First-principles data

SrO-terminated cubic perovskite-structured SrTiO₃ (001)–Mo (110) interface | r²SCAN+rVV10 | spacing 2.39 Å
Fm-3m Th(111) on P42/mnm CoF2(100) | r²SCAN+rVV10 with HSE06 band edges (remark: this method failed a lab check: a barrier's change between two metals on one substrate) | electron barrier 1.75 eV | hole barrier 3.22 eV
Fm-3m NdS(100) on Cmce BaB2Se6(001) | r²SCAN+rVV10 with HSE06 band edges (remark: this method failed a lab check: a barrier's change between two metals on one substrate; 4f levels left out) | electron barrier 0.867 eV | hole barrier 1.72 eV
I-42m Cu2CdSiTe4(110) on Ama2 Sr2SnS4(100) | r²SCAN+rVV10 with HSE06 band edges | valence offset (film less substrate) 1.14 eV | conduction offset (film less substrate) -1.31 eV
Sr₂NBr (0001) with a ZnSe (111)A overlayer, lattice match 2 | r²SCAN+rVV10 with HSE06 band edges | valence offset (film less substrate) -1.56 eV | conduction offset (film less substrate) -2.10 eV
fcc Co (111)/CuBS₂ (103) Schottky contact | r²SCAN+rVV10 with HSE06 band edges (remark: this method failed a lab check: a barrier's change between two metals on one substrate) | electron barrier 1.23 eV | hole barrier 1.50 eV
Lu₄O₉Ra₃ [#166] | r²SCAN | shear modulus 62 GPa | Young's modulus 158 GPa
Ti₃Ir on amorphous Al₂O₃ | r²SCAN (remark: a learned potential made the glass) | work function of the parted electrode 3.52 eV | unrelaxed work of separation 3.48 J/m²
AlInAs₂ (100) [zincblende (110)] with a GdAlO₃ (100) overlayer | r²SCAN+rVV10 with HSE06 band edges (remark: 4f levels left out) | valence offset (film less substrate) -2.86 eV | conduction offset (film less substrate) 2.58 eV
PbF₂ (110) on top of AlAs (110) | r²SCAN+rVV10 | work of separation 1.43 J/m² | shortest distance across 1.74 Å | interface dipole -1.65 eV
CNb₂ [#136] | r²SCAN | formation energy -0.51 eV/atom; vs experiment: CNb2 (phase not stated): formation enthalpy = -194.97 kJ/mol, or -0.67359 eV/atom (298 K)
AlGeLa₃ [#69], (111)-oriented surface | r²SCAN | surface energy 0.91 J/m2
Si (110) with a KErTe₂ (101̄4) overlayer, lattice match 3 | r²SCAN+rVV10 with HSE06 band edges (remark: 4f levels left out) | valence offset (film less substrate) -0.739 eV | conduction offset (film less substrate) -0.209 eV
V₅Si₃ on a Ge (001) substrate | r²SCAN | interface energy 1.53 J/m²
TiN (100) on top of Sb₂Te₂Se (0001) | r²SCAN+rVV10 | shortest distance across 3.11 Å | interface dipole -1.18 eV
ZrN (100) on top of BaO₂ (001) | r²SCAN+rVV10 | shortest distance across 1.85 Å | interface dipole -1.15 eV
TiN (100) on top of YN (100) | r²SCAN+rVV10 (remark: this method failed a lab check: work of separation) | work of separation 1.03 J/m²
ZrRh₃ (110) on top of CuAlS₂ (101) | r²SCAN+rVV10 | shortest distance across 2.24 Å | interface dipole -0.716 eV
Ir₃Si (110) on top of AlAs (110) | r²SCAN+rVV10 (remark: this method failed a lab check: work of separation) | work of separation 3.68 J/m²
NiSi2 on CdS(10-10) | r²SCAN with HSE06 band edges (remark: this method failed a lab check: a barrier's change between two contacts on one III–V crystal; this method failed a lab check: a barrier's change between two nitrides or other such compounds on Si or Ge) | electron barrier 0.419 eV | hole barrier 1.74 eV
WC-type NV [#187] | r²SCAN | density 6.36 g/cm³ | energy above competing phases -188 meV/atom | cohesive energy 6.09 eV/atom | states at Fermi level 0.10 per eV per atom; vs experiment: NV (cubic, Fm-3m): density = 6.08 g/cm³ (theoretical density); NV (rock-salt, Fm-3m): cohesive energy = 6.25 eV per atom
tetragonal GeO₂ (100) with a GeSb₂Te₄ (0001) overlayer | r²SCAN+rVV10 with HSE06 band edges | valence offset (film less substrate) 4.05 eV | conduction offset (film less substrate) 0.528 eV
YPt₂ (110)/YAlO₃ (001) Schottky contact | r²SCAN+rVV10 with HSE06 band edges (remark: this method failed a lab check: a barrier's change between two metals on one substrate) | electron barrier 2.91 eV | hole barrier 4.45 eV
P-4m2 InGaP2(100) [zincblende (110)] on I4/mmm K2HgO2(001) | r²SCAN+rVV10 | work of separation 0.225 J/m² | shortest distance across 3.19 Å | interface dipole 0.895 eV